Crystal & System & Theory & Remark & Work function with the adsorbate [eV] \\
\hline
structurally distorted (100)-oriented cubic TaN with a bare surface & intact adsorbed NO, coverage 0.65 per nm² & r²SCAN on r²SCAN+rVV10 geometries & the thin slab distorts; the surface is metastable, as it has a lower form; a bond of the surface opens & 3.68 \\
bare (111)-oriented iridium surface & adsorbed product of the step MoCl5 → MoCl4* + Cl*, coverage 0.98 per nm² & r²SCAN on r²SCAN+rVV10 geometries & the product may have lower forms & 5.49 \\
bare (001) surface of C54-TiSi2 & intact adsorbed SiH2(NHtBu)2, coverage 0.64 per nm² & r²SCAN on r²SCAN+rVV10 geometries & the thin slab distorts; the surface is metastable, as it has a lower form; at best metastable, as a reacted form is lower & 3.09 \\
clean NiSi(010) (Pnma setting, b the shortest axis) & intact adsorbed GaCl3, coverage 0.89 per nm² & r²SCAN on r²SCAN+rVV10 geometries & the thin slab distorts; the surface is metastable, as it has a lower form; partly dissociated, with a bond stretched by over 18%; at best metastable, as a reacted form is lower & 5.39 \\
bare (110)-oriented tungsten surface & reacted Br2 (split into 2 × Br (on W)), coverage 0.88 per nm² & r²SCAN on r²SCAN+rVV10 geometries & other products may be lower & 4.55 \\
bare (111)-oriented rhodium surface & intact adsorbed MoCl5, coverage 1.01 per nm² & r²SCAN on r²SCAN+rVV10 geometries & includes a rearrangement of the slab & 5.72 \\
bare Pd(111) & reacted W(CO)6 (split into C5O5W (on Pd) and CO (on Pd)), coverage 0.95 per nm² & r²SCAN on r²SCAN+rVV10 geometries & other products may be lower & 5.71 \\
bare Cu(111) & intact adsorbed SiMe3(OH), coverage 1.14 per nm² & r²SCAN on r²SCAN+rVV10 geometries & - & 3.78 \\
clean TiN(100) & adsorbed product of the step ZrCl4 → ZrCl3* + Cl*, coverage 0.86 per nm² & r²SCAN on r²SCAN+rVV10 geometries & the product may have lower forms & 3.79 \\
bare (111)-oriented platinum surface & intact adsorbed O2, coverage 0.94 per nm² & r²SCAN on r²SCAN+rVV10 geometries & - & 5.93 \\
bare Ni(111) & adsorbed product of the step N2H4 → NHNH2* + H* (N2H4 dissociates at a bond to H), coverage 1.20 per nm² & r²SCAN on r²SCAN+rVV10 geometries & the product may have lower forms & 3.79 \\